First-principles data

Q: What does DFT (r2SCAN) give for monoclinic Ga2SeSTe (space group Cc) (strained +4.5% in shear between [010] and [001])?
A: The calculated electronic band gap is 2.2 eV.

Q: What does LDA+SOC give for hexagonal cesium silver gold telluride (Cs2AgAuTe2) (space group P-6m2)?
A: The C44 is 13.78 GPa, the VRH Poisson's ratio is 0.307, the polycrystalline longitudinal sound velocity is 2.846 km s⁻¹, the transverse sound velocity vt of the polycrystalline aggregate is 1.502 km s⁻¹ and the Debye temperature from elastic constants is 154.3 K.

Task: estimate the DFT-PBEsol result for hexagonal Rh-Co compound RhCo3 (space group P-6m2) (under uniaxial strain of -1% in the [0001] direction).
Answer: density of electronic states g(E) within roughly 0.2 eV on either side of the Fermi level 1.140 states/eV per atom, mean magnitude of the group velocity on the Fermi surface 2.836 10⁵ m/s, spin polarization near the Fermi level -18.58 %, maximum local spin moment 1.710 μB, strain energy per atom 1.445 meV per atom and uniaxial stress (tension positive) -3.855 GPa

Task: estimate the r²SCAN+rVV10 result for monoclinic Pb4H8N2S2 (space group C2/c).
Answer: theoretical density 5.994 g/cm3, ⟨dNN⟩ 1.566 Å, lattice parameter along the a axis 12.89 Å, cell length b 6.095 Å, cell parameter along the c axis 13.54 Å and lattice angle β of the conventional cell 104.6 degrees

Q: What does vdW-DF-cx give for orthorhombic Ta-Au compound TaAu2 (space group Immm)?
A: The density of electronic states g(E) within roughly 0.2 eV on either side of the Fermi level is 0.440 states/eV per atom and the mean magnitude of the group velocity on the Fermi surface is 4.545 10⁵ m/s.

Q: What does hybrid DFT (HSE06) give for tetragonal Cu-Au-Sn compound CuAuSn (space group I4/mmm)?
A: The density of electronic states g(E) within roughly 0.2 eV on either side of the Fermi level is 0.245 states/eV per atom.

In experiments on unstrained MgSiO3 (enstatite), the refractive index is 1.65 (approximate average index).
Task: estimate the DFT-PBEsol result for magnesium metasilicate post-perovskite (-3% biaxial (001) strain at constant perpendicular cell length).
Answer: power reflection coefficient at 589 nm 8.820 %, n(589 nm) 1.845, k (589 nm) 0.000, n(193 nm) 2.091 and k (193 nm) 0.074

Q: What does DFT-PBEsol give for stannite Cu2CdSnS4 (space group I-42m) (+1% uniaxial strain along [100], other dimensions held)?
A: The strain energy per atom is 0.503 meV per atom and the uniaxial stress (tension positive) is 0.940 GPa.